DFT results

* trigonal InZnCsCl6 (P312): HSE06 a-axis lattice constant 6.537 angstrom, unit-cell parameter c 7.879 angstrom, density 2.994 g/cm³, mean nearest-neighbor separation 2.602 angstrom, minimum interatomic distance 2.484 angstrom
* tetragonal Zn5ScMg4(110) surface (P4/mmm), 9.2 Å film: PBEsol vacuum work function 3.78 eV
* ZnIn2SSe3 (P1), neutral Se-on-S antisite, 35-atom cell: HSE06 calculated max. energy gap near E_F 2.033 eV, calculated energy separation between the highest filled and lowest empty states 2.033 eV
* tetragonal HfBa2S2Se2(100) surface (I4/mmm), 12.3 Å film: N12-SX calculated VBM–CBM gap 1.54 eV
* Nb3S4 (P-3m1), Zr substituting for Nb (site 1 of 2), 1 in 12: LDA (remark: doubtful: it includes the strain energy of another functional's geometry) substitution energy -1.38 eV
* tetragonal In2AuPd(110) surface (P4/mmm), 7.0 Å film: HSE06 (remark: doubtful: it includes the strain energy of another functional's geometry) surface energy σ 0.60 J/m2
* monoclinic ordered Co3Al2.5Ga1.5 (Pm): r2SCAN+rVV10 (remark: doubtful: it includes the strain energy of another functional's geometry) ΔE_f -0.33 eV/atom
* Al2MgO4 spinel (Fd-3m), Fe_Al, 1 in 16: PBEsol (remark: doubtful) calculated max. energy gap near E_F 1.696 eV